DFT results

At the r²SCAN level, LaIr2GaGe in P4/nmm shows a states at the Fermi level per eV per atom of its element (La 5d) of 0.72, a states at the Fermi level per eV per atom of its element (La 4f) of 0.11, a states at the Fermi level per eV per atom of its element (Ir 5d) of 0.44, a states at the Fermi level per eV per atom of its element (Ga 4s) of 0.063, a states at the Fermi level per eV per atom of its element (Ga 4p) of 0.62 and a states at the Fermi level per eV per atom of its element (Ge 4s) of 0.052.